reaction Ti(CH3CH(CH3)O)2* → Ti(CH3CH(CH3)O)* + CH3CH(CH3)O* on Si/Ti-terminated Ti5Si3(0001) by optB88-vdW//rev-vdW-DF2 (remark: this method puts whole depositions too far uphill; the program warned about an electronic state) -> energy of reaction with all species adsorbed separately -0.46 eV
second intermediate in the aqueous cleavage of the Si-N bond of Si(NH2)(OH)2-NHSiH3 (a cluster model of silicon nitride) by F⁻ with NH4⁺, 3 further explicit waters, etchant at 1 mol/L, its parts already together, associative path; at this point: adduct by ωB97M-V/SMD//B3LYP-D4 -> Wiberg bond order between the central Si and the leaving N 0.40, central Si atomic charge (IAO) 1.85 e, intrinsic atomic orbital (IAO) charge of the departing nitrogen -0.95 e, Wiberg bond index of the newly formed Si–F bond 0.50
reactant complex (RC) for the ligand-exchange reaction BHCl<sub>2</sub> + AlH<sub>3</sub> → BH<sub>2</sub>Cl + AlH<sub>2</sub>Cl in the gas phase, multiplicity = 1 by ωB97M-V//ωB97X-D3(BJ) (remark: not checked against measurements) -> relative enthalpy at 298 K (vs. separated reactants) -79.2 kJ mol⁻¹
α-cristobalite SiO<sub>2</sub>(101) slab bearing 4.9 single silanols (≡Si-OH) per square nanometer of surface, loss peak (mostly the umbrella of CH3 bonded to Si) in the infrared difference spectrum (after less before, reacting groups only, field normal to the surface, 20 cm-1 line width) of the step O-SiMe3* + ZrCl4 → O-ZrCl3* + SiMe3Cl (earlier: SiMe3(NMe2) binds at O-H and loses NMe2 as HNMe2), supercell cross-section 1.6 nm² by r2SCAN+rVV10 (remark: such values missed their lab check in r2SCAN+rVV10; the product may have lower forms) -> ω<sub>harm</sub> 1275 cm⁻¹
Co (Fm-3m), interstitial N paired with Mn substituting for Co, 108-site cell, d<sub>pair</sub> = 3.07 Å, 3 host neighbors in common, CN(N–Co) = 6 by r²SCAN -> μ(Mn) 3.49 μ_B, μ(N) 0.02 μ_B
SiH(CH3)3 adsorbed on Ru(0001) precovered with 1.3 hfac per nm², 1.59 nm² cell, hfac: hexafluoroacetylacetonate by optB88-vdW//rev-vdW-DF2 (remark: the same calculation in rev-vdW-DF2 missed its lab check on clean surfaces; an adsorbed state may be short-lived; it may split as it lands) -> E<sub>ads</sub> (negative if bound) -1.40 eV
Cl interstitial in amorphous Ga-Zn-O (Ga:Zn = 1:2), charge -1, as a chloride ion, with Cl bonded to Zn at 2.30 Å, Zn at 2.38 Å by r²SCAN (remark: a learned potential made the glass) -> wavenumber of the highest harmonic normal mode of the defect in a frozen host 232 cm⁻¹, net charge on that Cl (Bader partitioning) -0.66 e
amorphous La2Si2O7, reaction Si-O + HBr → Si-Br + H-O of one molecule with one Si-O bond, at one 1.66 Å bond picked for a low transition state, with the attacked Si bonded to 4 O, and the leaving O to 2 Si at an angle of 123° to the bond, with the molecule beside it, before it reacts by r2SCAN+rVV10 (remark: a learned potential made the glass; other bonds change too; the molecule is no longer intact at the start) -> net Bader charge of the silicon atom under attack 3.20 e, leaving O Bader charge -1.56 e, Bader charge of the molecule-derived Br -0.63 e, atoms-in-molecules (AIM) net charge of the transferred hydrogen 0.57 e
additional manganese atom in the amorphous HfSiO<sub>4</sub> matrix, charge q = +4, E<sub>F</sub> − E<sub>VBM</sub> = E<sub>g</sub>/2, mean of the per-cell minimum-energy sites by r2SCAN+rVV10 on r2SCAN geometries (remark: not checked against measurements; a learned potential made the glass; charge or spin leaves the guest in some cells) -> solution energy referenced to bulk Mn 3.36 eV, E<sub>sol</sub> (ref. free Mn atom) -0.10 eV
indium gallium oxide (amorphous, 1 In per 5 Ga), Ga atom (bonded to 4 O; 3.67 Å from the defect) at an O vacancy (charge 0; the missing O was bonded to 1 In and 2 Ga; nearest metals In at 1.8 Å, Ga at 1.8 Å, Ga at 3.0 Å, Ga at 3.1 Å and Ga at 3.5 Å) by r²SCAN (remark: not checked against measurements; a learned potential made the glass; with the core hole its sign may differ) -> initial-state chemical shift of the Ga 1s binding energy from its mean in the defect-free film -0.09 eV, initial-state ΔBE(Ga 1s) vs. the same atom without the defect -0.45 eV
CHOH on Mo(110) with 1.7 preadsorbed (CH<sub>3</sub>)<sub>3</sub>CN per nm², cell cross-section 1.75 nm^2 by rev-vdW-DF2 -> Bader charge on the adsorbate (net) -0.79 e, adsorption-induced work function change -0.09 eV, top harmonic vibrational frequency of the adsorbed species 3474 cm⁻¹
Cu/Au(100) (single adatom) by transition-state theory on PBEsol with r2SCAN+rVV10's prefactor (remark: the same calculation in r2SCAN+rVV10 missed its lab check on barriers; the prefactor is assumed, and may be tenfold off) -> per-path rate constant for adatom exchange with a surface atom at 25 °C 1.3e+06 s⁻¹, per-path rate constant for adatom exchange with a surface atom at 100 °C 2.7e+07 s⁻¹, per-path rate constant for adatom exchange with a surface atom at 250 °C 8.3e+08 s⁻¹, per-path rate constant for adatom exchange with a surface atom at 400 °C 5.6e+09 s⁻¹
amorphous indium gallium zinc oxide with an atomic ratio of In:Ga:Zn = 3:1:1, In atom (bonded to 6 O; to 5 O without the defect; 3.85 Å from the defect) at an O vacancy (charge 0; the missing O was bonded to 2 In and 2 Zn; nearest metals In at 1.6 Å, In at 1.8 Å, Zn at 2.3 Å, Zn at 2.5 Å and Zn at 3.2 Å) by LAK on r2SCAN geometries (remark: such values missed their lab check, which had only other elements; a learned potential made the glass; includes a lasting rearrangement of the glass) -> ¹¹⁵In C_Q 285 MHz
pristine Ta(110), ordered monolayer of C6H6O (R-OH → RO* + ½ H2, R = phenyl), 3.72 molecules/nm², 2 per cell by rev-vdW-DF2 (remark: this kind of calculation missed its lab check; such changes were mostly too negative; a ring has leant over, and binds through its carbons) -> work function change upon coating -1.87 eV
amorphous indium gallium zinc oxide with an atomic ratio of In:Ga:Zn = 2:3:1, H on metal at an O vacancy holding one H (charge -1; with two electrons trapped on metals) by r²SCAN (remark: such values missed their lab check, which had only other elements; a learned potential made the glass; some sites may ionize in a larger cell; some sites aren't minima in HSE06; some sites include a lasting rearrangement of the glass; most sites are probably less stable than at charge +1) -> magnitude of the ²H NQCC C_Q, 30-site average 0.066 MHz, magnitude of the ²H NQCC C_Q, lowest of 30 sites 0.033 MHz, ²H C_Q magnitude (max. of 30 sites) 0.110 MHz, variability (1 SD) in the magnitude of the ²H QCC (C_Q) across 30 sites 0.020 MHz, ²H NQCC magnitude abs(C_Q), averaged over the 7 sites where it is bonded to 1 Ga 0.078 MHz, ²H NQCC magnitude abs(C_Q), averaged over the 3 sites where it is bonded to 2 Ga 0.090 MHz
fluorinated α-Al2O3(0001), with 15.3 F per nm², reaction Al* + 3 F* + 2 NH3(g) → Al vacancy + AlF(NH2)2(g) + 2 HF(g) at a top Al atom (originally bonded to 3 O and 3 F), 1.37 nm² cell by rev-vdW-DF2//r2SCAN+rVV10 (remark: r2SCAN+rVV10 missed its lab check on which materials etch) -> ΔE<sub>overall</sub> per atom removed 5.83 eV
5-atom magnesium cluster on the (0001) surface of titanium, lowest-energy 2D structure, lying flat by PBEsol (remark: the program warned about an electronic state; the slab's magnetism may be an artefact) -> shortest Mg-Mg bond length in the cluster 3.19 Å, nearest-neighbour distance to surface Ti 2.67 Å, sum of the Hirshfeld spin moments of the cluster atoms 0.0 μ_B, E<sub>adh</sub> (vs. isolated cluster at its as-adsorbed geometry, positive if bound) 9.31 eV
OH-terminated amorphous InGaZnO<sub>4</sub> (6.9 OH nm⁻²), band of the Ga-O stretch of OH bonded to Ga (one mode per cell) at the reacting site after the step O-SiH2(NEt2)* + H2O → O-SiH2(OH)* + HNEt2 (earlier: SiH2(NEt2)2 binds at O-H and loses NEt2 as HNEt2), supercell cross-section 1.2 nm² by rev-vdW-DF2 (remark: not checked against measurements; one small patch, and a learned potential made the glass; the product may have lower forms) -> infrared intensity I<sub>⊥</sub> (per cell, field perpendicular to the surface plane) 12 km/mol
gas-phase oxidative addition Rh(EtCp) + H2O → RhH(EtCp)(OH) by ωB97M-V//ωB97X-D3(BJ) -> Eckart tunnelling factor κ for the highest singlet-path TS at 100 °C 2.7, Eckart tunnelling factor κ for the highest singlet-path TS at 200 °C 1.8, Eckart tunnelling factor κ for the highest singlet-path TS at 300 °C 1.5, Eckart tunnelling factor κ for the highest singlet-path TS at 400 °C 1.3
aqueous-phase [Pd(NO<sub>3</sub>)<sub>2</sub>(H<sub>2</sub>O)<sub>2</sub>], square planar, singlet, ligand bound by 2 O; ligand, in any protonation state: nitrate by B3LYP-D4/C-PCM with 12 explicit outer waters -> mean palladium–ligand oxygen bond length 2.026 Å, average Pd–O<sub>w</sub> bond distance 2.035 Å, count of donated hydrogen bonds to outer-sphere water 4, number of hydrogen bonds donated to the solute by outer-shell water molecules 5
gas-phase dissociative electron attachment e⁻ + MgCp2 → MgCp + Cp⁻ by CCSD(T)//ωB97X-D3(BJ) (remark: not checked against measurements) -> thermodynamic energy threshold E<sub>thr</sub> at 0 K 1.71 eV
indium zinc oxide (amorphous, 1 In per 2 Zn), O atom (bonded to 4 In; 3.10 Å from the defect) at an O vacancy holding one H (charge -1; as H on metal; the missing O was bonded to 3 In and 1 Zn; nearest metals In at 2.2 Å, In at 2.2 Å, Zn at 2.3 Å, In at 2.3 Å and In at 3.1 Å) by r²SCAN (remark: not checked against measurements; a learned potential made the glass; it may ionize in a larger cell; metals trap two of the electrons, and in HSE06 such forms are almost never as stable as charge +1; without the cell's charged background, about 0.2 eV higher per unit of positive charge; with the core hole its sign may differ) -> initial-state chemical shift of the O 1s binding energy from its mean in the defect-free film -0.34 eV, initial-state ΔBE(O 1s) vs. the same atom without the defect 0.11 eV
H<sub>3</sub>O⁺-mediated Ta–O bond hydrolysis in TaO(OH)<sub>2</sub>–OTaO(OH)<sub>2</sub> (Ta<sub>2</sub>O<sub>5</sub> cluster model) in aqueous solution, 4 additional explicit water molecules, 1 M etchant, hydrolysis by ωB97M-V/SMD//B3LYP-D4 (remark: this method missed its lab check; includes the metal's uptake of water; the metal may hold too few waters; forms with a further bridge, which can be much lower, were left out) -> ΔG<sub>RC</sub> relative to isolated reactants (T = 25 °C) -117.3 kJ mol⁻¹, Gibbs free energy of activation for Ta–O bond cleavage at 25 °C relative to the separated reactants -52.7 kJ mol⁻¹, relative Gibbs energy of the post-reaction complex (25 °C, separated reactants as zero) -78.7 kJ mol⁻¹
gas-phase conversion of AlH(CH<sub>3</sub>)<sub>2</sub> to AlH<sub>2</sub>(CH<sub>3</sub>) via protonolysis by H<sub>2</sub> with release of CH<sub>4</sub> by ωB97X-D3(BJ) -> entropy of reaction at 298 K and 1 bar 8.8 J/(mol K), reaction zero-point energy change ΔE<sub>ZPE</sub> 14.7 kJ mol⁻¹